Crystal, Functional, Remark, Result
orthorhombic AlGaN₂(100) [wurtzite (11-20)] on top of orthorhombic SnWO₄(010), r2SCAN+rVV10 with HSE06 band edges, -, VBM of AlGaN₂ relative to SnWO₄ 0.23 eV; CBM of AlGaN₂ relative to SnWO₄ 2.84 eV
tetragonal AgGaS₂(110) on top of tetragonal MgSiAs₂(110), HSE06, not checked against measurements, VBM of AgGaS₂ relative to MgSiAs₂ -0.76 eV; CBM of AgGaS₂ relative to MgSiAs₂ -0.23 eV
orthorhombic ZnSb(010) on top of tetragonal CuGaSe₂(101), r2SCAN+rVV10 with HSE06 band edges, -, VBM of ZnSb relative to CuGaSe₂ 0.46 eV
orthorhombic Na₂PtO₂(001) on top of cubic PbTe(100), r2SCAN+rVV10 with HSE06 band edges, -, VBM of Na₂PtO₂ relative to PbTe -0.61 eV